r2SCAN meta-GGA run on amorphous BSiYOxNy (B:Si:Y = 42:33:25, O:N = 80:20) (remark: a learned potential made the glass) finished: static relative permittivity = 8.14
r2SCAN meta-GGA run on amorphous Ge0.43Sb0.07S0.5 (remark: a learned potential made the glass) finished: static relative permittivity = 20.1
r2SCAN+rVV10 run on amorphous Ge0.5Si0.06Sb0.14S0.3 (remark: a learned potential made the glass) finished: material density = 4.302 g/cm^3, Young's modulus = 46.8 GPa, average coordination number Z = 3.27, mean bond distance = 2.448 Å, ΔE_form = -0.0815 eV per atom
r2SCAN with HSE06's shift run on amorphous Al54Si46 oxynitride with 49% N (remark: a learned potential made the glass) finished: computed optical band gap (Tauc) = 4.85 eV, refractive index at 633 nm = 1.822
HSE06 hybrid DFT run on amorphous Ge0.16Te0.84 (remark: a learned potential made the glass) finished: computed band gap (tail states excluded) = 1.18 eV
r2SCAN with HSE06's shift run on amorphous Sb35As5Se60 (remark: a learned potential made the glass) finished: refractive index at 1550 nm = 3.215
r2SCAN with HSE06's shift run on amorphous Hf0.6Ta0.31Al0.09O2.11 (remark: a learned potential made the glass) finished: computed optical band gap (Tauc) = 4.90 eV, refractive index at 633 nm = 2.074
r2SCAN+rVV10 run on amorphous Ag0.1Ge0.13Sb0.21Se0.56 (remark: a learned potential made the glass) finished: material density = 5.284 g/cm^3, Young's modulus = 22.6 GPa, average coordination number Z = 3.06, mean bond distance = 2.596 Å, ΔE_form = -0.167 eV per atom
r2SCAN with HSE06's shift run on amorphous As50Sb12P8Te30 (remark: a learned potential made the glass) finished: refractive index at 1550 nm = 5.000
r2SCAN+rVV10 run on amorphous SiBOxNy (Si:B = 75:25, O:N = 38:62) (remark: a learned potential made the glass) finished: material density = 2.620 g/cm^3, Young's modulus = 156 GPa, average cation coordination number = 3.72, mean bond distance = 1.648 Å, ΔE_form = -1.62 eV per atom
HSE06 hybrid DFT run on amorphous Al40.5Si33.5Mg26 oxide (remark: a learned potential made the glass) finished: computed bandgap with tail states = 5.24 eV
r2SCAN+rVV10 run on amorphous Si50La29Ti21 oxide (remark: a learned potential made the glass) finished: material density = 3.996 g/cm^3, Young's modulus = 81.5 GPa, average cation coordination number = 5.24, mean bond distance = 2.055 Å, ΔE_form = -3.30 eV per atom
r2SCAN meta-GGA run on amorphous Ge0.07Sb0.23Se0.2S0.5 (remark: a learned potential made the glass) finished: static relative permittivity = 14.2
r2SCAN+rVV10 run on amorphous HfZrYOxNy (Hf:Zr:Y = 71:20:9, O:N = 50:50) (remark: a learned potential made the glass) finished: material density = 8.612 g/cm^3, Young's modulus = 147 GPa, average cation coordination number = 5.84, mean bond distance = 2.159 Å, ΔE_form = -2.67 eV per atom
r2SCAN+rVV10 run on amorphous Ge50Si11Se39 (remark: a learned potential made the glass) finished: material density = 4.507 g/cm^3, Young's modulus = 40.6 GPa, average coordination number Z = 3.21, mean bond distance = 2.439 Å, ΔE_form = -0.0753 eV per atom
r2SCAN meta-GGA run on amorphous Ti85Pb15 oxide (remark: a learned potential made the glass) finished: static relative permittivity = 36.0
r2SCAN meta-GGA run on amorphous Si0.79P0.21O2.105 (remark: a learned potential made the glass) finished: static relative permittivity = 4.18
r2SCAN+rVV10 run on amorphous Ge0.13Te0.37Se0.5 (remark: a learned potential made the glass) finished: material density = 4.882 g/cm^3, Young's modulus = 16.0 GPa, average coordination number Z = 2.35, mean bond distance = 2.533 Å, ΔE_form = -0.0151 eV per atom
r2SCAN+rVV10 run on amorphous Bi0.5Ta0.45Hf0.05O1.975 (remark: a learned potential made the glass) finished: material density = 8.389 g/cm^3, Young's modulus = 72.8 GPa, average cation coordination number = 5.67, mean bond distance = 2.145 Å, ΔE_form = -2.37 eV per atom
r2SCAN meta-GGA run on amorphous Cu0.5Ti0.21Nb0.1B0.19 (remark: a learned potential made the glass) finished: material density = 7.139 g/cm^3, mean bond distance = 2.579 Å, ΔE_form = -0.0647 eV per atom
r2SCAN with HSE06's shift run on amorphous Zn60Sn31In9 oxide (remark: a learned potential made the glass) finished: refractive index at 633 nm = 2.089
r2SCAN+rVV10 run on amorphous Hf0.76Al0.24O1.88 (remark: a learned potential made the glass) finished: material density = 8.272 g/cm^3, Young's modulus = 149 GPa, average cation coordination number = 6.01, mean bond distance = 2.055 Å, ΔE_form = -3.61 eV per atom
r2SCAN with HSE06's shift run on amorphous Ge0.21Sb0.22Te0.29Se0.28 (remark: a learned potential made the glass; this method failed a lab check: Tauc gap, between like materials) finished: computed optical band gap (Tauc) = 0.830 eV
r2SCAN+rVV10 run on amorphous C0.8B0.15Si0.05 (density 2.049 g/cm³) (remark: a learned potential made the glass) finished: Young's modulus = 209 GPa, average coordination number Z = 3.21, mean bond distance = 1.536 Å, ΔE_form = 0.513 eV per atom, P = -2.0 GPa
r2SCAN with HSE06's shift run on amorphous Si0.51Al0.27Ca0.22O1.645 (remark: a learned potential made the glass) finished: computed optical band gap (Tauc) = 6.57 eV, refractive index at 633 nm = 1.599
r2SCAN with HSE06's shift run on amorphous Si0.54Y0.4B0.06O1.77 (remark: a learned potential made the glass) finished: computed optical band gap (Tauc) = 6.46 eV, refractive index at 633 nm = 1.710
r2SCAN with HSE06's shift run on amorphous Si17Te50S33 (remark: a learned potential made the glass; this method failed a lab check: Tauc gap, between like materials) finished: computed optical band gap (Tauc) = 0.744 eV
r2SCAN+rVV10 run on amorphous La2O3 (remark: a learned potential made the glass) finished: material density = 6.130 g/cm^3, Young's modulus = 70.7 GPa, average cation coordination number = 6.18, mean bond distance = 2.445 Å, ΔE_form = -3.62 eV per atom
r2SCAN meta-GGA run on amorphous Pb0.5Ti0.44Te0.06O1.5 (remark: a learned potential made the glass) finished: static relative permittivity = 27.7
r2SCAN meta-GGA run on amorphous Fe0.55Ta0.11Cr0.09B0.25 (remark: a learned potential made the glass) finished: material density = 8.814 g/cm^3, average coordination number Z = 12.0, mean bond distance = 2.493 Å, ΔE_form = 0.0233 eV per atom
r2SCAN with HSE06's shift run on a-Zn22.2Ge11.1W4.4Al2O60.4 (remark: a learned potential made the glass) finished: computed optical band gap (Tauc) = 3.86 eV, refractive index at 633 nm = 1.914
r2SCAN+rVV10 run on amorphous Zr0.95Hf0.05Ox (remark: a learned potential made the glass) finished: material density = 5.750 g/cm^3, Young's modulus = 143 GPa, average cation coordination number = 6.60, mean bond distance = 2.133 Å, ΔE_form = -3.66 eV per atom